First-principles data

HISS predicts that a Pb₂SnSSe₂(112̄0) slab [P3̄m1] (film 8.5 angstroms in thickness) has an electron affinity χ of 3.3 eV.
DFT-r2SCAN gives the (001) facet of cobalt phosphoselenide (CoPSe) [Pbca] (film 11.1 angstroms in thickness) an electron affinity χ of 4.6 eV.
PBE0@PBE gives As substituting for Se in a sheet of GaSe (1 in 18) an electron affinity χ of 4.9 eV.
TASK predicts that a 2D sheet of WMo₂Se₄Te₂ [Cm] (1-layer-thick film) (remark: doubtful) has an electron affinity χ of 3.9 eV.
HISS predicts that a Ga₂Al₃PAs₄(112̄0) slab [R3m] (film 4.0 angstroms in thickness) has an electron affinity χ of 3.5 eV.
r2SCAN+SOC predicts that an YAgS₂(100) slab [P2/m] (film 19.4 angstroms in thickness) has an electron affinity χ of 2.7 eV.
DFT-r2SCAN predicts that the (010) surface of In3Al2As4Sb [Imm2] (6.4 Å film) has an electron affinity χ of 4.7 eV.
HSE03 gives a Pb₂CdSn₂S₅(112̄0) slab [R3̄m] (film 6.1 angstroms in thickness) an electron affinity χ of 4.4 eV.
r2SCAN+SOC gives the (110) surface of Sc3MoN4 [P2/c] (7.9 Å film) an electron affinity χ of 2.5 eV.
HISS predicts that a LaAuS₂(001) slab [Pmma] (film 5.8 angstroms in thickness) has an electron affinity χ of 3.0 eV.
rVV10 predicts that a 2D sheet of TeAsCl [P3m1] (1-layer-thick film) (remark: doubtful) has an electron affinity χ of 3.9 eV.
WC predicts that the (112̄0) facet of cesium dibromoiodate(I) (CsIBr₂) [R3̄m] (film 9.6 angstroms in thickness) has an electron affinity χ of 4.1 eV.
DFT-PBEsol predicts that the (0001) facet of scandium sesquitelluride (Sc₂Te₃) [R3̄c] (film 13.2 angstroms in thickness) has an electron affinity χ of 5.1 eV.
r2SCAN+rVV10 gives a Pb₃CdS₄(100) slab [Imm2] (film 4.1 angstroms in thickness) an electron affinity χ of 2.7 eV.
TPSS predicts that an AlBNP(112̄0) slab [P3m1] (film 4.7 angstroms in thickness) has an electron affinity χ of 3.9 eV.
DFT-r2SCAN gives the (001) surface of TlCl [Fm-3m] (12.7 Å film) an electron affinity χ of 2.3 eV.
optPBE-vdW gives a Ba₂AlSiP(010) slab [P2₁/m] (film 17.3 angstroms in thickness) an electron affinity χ of 2.9 eV.
mTASK predicts that a 2D sheet of Hf₂SnS₅Se [Cm] (1-layer-thick film) has an electron affinity χ of 5.0 eV.
revTPSS predicts that the (110) surface of La2STe2 [Cmc21] (8.7 Å film) has an electron affinity χ of 3.7 eV.
DFT-r2SCAN gives a lithium niobate-type magnesium titanium trioxide(112̄0) slab (film 5.1 angstroms in thickness) an electron affinity χ of 3.2 eV.
rSCAN predicts that a SrH₄N₂(110) slab [I4₁/amd] (film 5.8 angstroms in thickness) has an electron affinity χ of 1.6 eV.
rSCAN predicts that a Pb₄SnS₄Te(112̄0) slab [R3m] (film 6.3 angstroms in thickness) (remark: doubtful: the cells may differ in a second way, such as a distortion that only some of them made, so their differences needn't come from the stated change) has an electron affinity χ of 3.9 eV.
r2SCAN+D3(BJ)-ATM predicts that a SrYSe₂F(101) slab [P4/nmm] (film 7.8 angstroms in thickness) has an electron affinity χ of 2.5 eV.
DFT-PBEsol gives an In₂GaAlTe₄(100) slab [I4̄2m] (film 16.6 angstroms in thickness) (remark: doubtful: the cells may differ in a second way, such as a distortion that only some of them made, so their differences needn't come from the stated change) an electron affinity χ of 4.6 eV.